Computed values

Q: What does PET-OMat-S (machine-learned potential) give for the (11-20) surface of Zr2Ni3Sn2 in R3m (8.7 Å film)?
A: The surface formation energy is 1.5 J/m^2.

Q: What does MS0 give for HfRhSi (010) in Pnma (7.8 Å thin film) (remark: doubtful: it includes the strain energy of another functional's geometry)?
A: The surface formation energy is 2.6 J/m^2.

Task: estimate the WC result for MgYGe (001) in I4/mmm (22.7 Å thin film) (remark: doubtful: it includes the strain energy of another functional's geometry).
Answer: surface formation energy 1.0 J/m^2

Q: What does HSE give for cadmium(II) selenide (001) in P42/mnm (8.6 Å thin film)?
A: The surface formation energy is 0.3 J/m^2.

Task: estimate the GGA-PBEsol result for Zr4Ru (101) in I4/m (12.1 Å thin film).
Answer: surface formation energy 2.1 J/m^2

Task: estimate the r²SCAN result for V3Cu2 (001) in I4/mmm (6.9 Å thin film).
Answer: surface formation energy 2.3 J/m^2

Q: What does GGA-PBEsol give for Pb2PdCl6 (001) in P21/c (4.0 Å thin film)?
A: The surface formation energy is 0.1 J/m^2.

Task: estimate the MACE-MPA-0 (machine-learned potential) result for YNiAl3 (010) in Pnma (8.0 Å thin film).
Answer: surface formation energy 1.4 J/m^2

Q: What does GGA-PBEsol give for the (0001) surface of Mg4Au2Sn in R-3m (7.7 Å film)?
A: The surface formation energy is 0.8 J/m^2.

Task: estimate the PET-OMat-S (machine-learned potential) result for the (11-20) surface of KGeVCl6 in P312 (6.5 Å film).
Answer: surface formation energy 0.1 J/m^2

Q: What does GGA-PBEsol give for YIrGe (010) in Pnma (4.3 Å thin film)?
A: The surface formation energy is 1.6 J/m^2.

Task: estimate the r²SCAN result for AgSbSe (010) in Pnma (8.6 Å thin film).
Answer: surface formation energy 0.4 J/m^2

Task: estimate the r²SCAN result for NbRhSb (110) in F-43m (10.9 Å thin film).
Answer: surface formation energy 1.1 J/m^2

Task: estimate the HSE result for In4AlP4As (100) in I-4m2 (4.1 Å thin film) (remark: doubtful: it includes the strain energy of another functional's geometry).
Answer: surface formation energy 0.6 J/m^2

Task: estimate the PET-OMat-S+D3(BJ) (machine-learned potential) result for SrMg2H6 (10-11) in P-31m (10.0 Å thin film).
Answer: surface formation energy 0.6 J/m^2

Task: estimate the r²SCAN result for La3B4 (100) in Immm (7.9 Å thin film).
Answer: surface formation energy 1.5 J/m^2

Task: estimate the MACE-MPA-0 (machine-learned potential) result for the (110) surface of Sr2Ru3O8 in C2/m (16.2 Å film).
Answer: surface formation energy 0.8 J/m^2

Task: estimate the r²SCAN+SOC result for the (100) surface of W5Mo7 in C2/m (13.3 Å film) (remark: doubtful: it includes the strain energy of another functional's geometry).
Answer: surface formation energy 3.3 J/m^2

Q: What does MACE-MPA-0 (machine-learned potential) give for Ti2CoNiSi2 (010) in Pmc21 (6.9 Å thin film)?
A: The surface formation energy is 2.5 J/m^2.

Task: estimate the HSEsol result for V3Cr3Ge2 (10-10) in R32 (9.4 Å thin film) (remark: doubtful: it includes the strain energy of another functional's geometry).
Answer: surface formation energy 3.2 J/m^2

Q: What does HSE12s give for ScPt4Al3 (11-20) in R-3m (8.6 Å thin film) (remark: doubtful: it includes the strain energy of another functional's geometry)?
A: The surface formation energy is 1.6 J/m^2.

Task: estimate the vdW-DF2 result for NbCo2Cu (110) in Fm-3m (6.1 Å thin film) (remark: doubtful: it includes the strain energy of another functional's geometry).
Answer: surface formation energy 2.0 J/m^2

Task: estimate the r²SCAN+SOC result for Rh3Pt (0001) in P63/mmc (4.4 Å thin film).
Answer: surface formation energy 1.9 J/m^2

Task: estimate the r²SCAN+rVV10 result for InAlPAs (100) in Pmn21 (8.2 Å thin film) (remark: doubtful: it includes the strain energy of another functional's geometry).
Answer: surface formation energy 0.9 J/m^2